hydroxylated (-111) surface of monoclinic HfO2 with 2.3 terminal and 2.3 bridging OH groups per nm², F atom (bonded to Si) of intact adsorbed SiF2, coverage 0.76 × 10¹⁴ cm⁻² / PBEsol ΔSCF on r2SCAN+rVV10 geometries (remark: not checked against measurements) / F 1s binding energy shift relative to F bonded to Si in gas-phase SiF2 -2.15 eV